Simulation summary

## Mg8Mn3O11 (R-3m)
r2SCAN+U results
isochoric specific heat at 298 K: 0.791 J/(g K)

## CuK2P (Cmcm)
r2SCAN+rVV10 results
isochoric specific heat at 298 K: 0.548 J/(g K)

## AgScSe2 (P-3m1)
r2SCAN results
isochoric specific heat at 298 K: 0.308 J/(g K)

## Sr3Ga4O9 (P-1)
r2SCAN results
isochoric specific heat at 298 K: 0.456 J/(g K)

## ZnInCrS4 (Imma)
r2SCAN results
isochoric specific heat at 298 K: 0.436 J/(g K)

## RbEuI3 (Cmcm)
r2SCAN+rVV10 results
isochoric specific heat at 298 K: 0.200 J/(g K)

## Cs2LiNbS4 (P-1)
r2SCAN+rVV10 results
isochoric specific heat at 298 K: 0.367 J/(g K)

## B5CaF3O7 (Cmc21)
r2SCAN results
isochoric specific heat at 298 K: 0.828 J/(g K)

## Cs3Y2Br9 (R-3c)
r2SCAN+rVV10 results
isochoric specific heat at 298 K: 0.263 J/(g K)

## BiO6SbTi (P312)
r2SCAN results
isochoric specific heat at 298 K: 0.361 J/(g K)

## K2PtF6 (potassium hexafluoroplatinate) (P-3m1)
r2SCAN results
isochoric specific heat at 298 K: 0.495 J/(g K)

## BaBe2O7Si2 (Pmn21)
r2SCAN results
isochoric specific heat at 298 K: 0.562 J/(g K)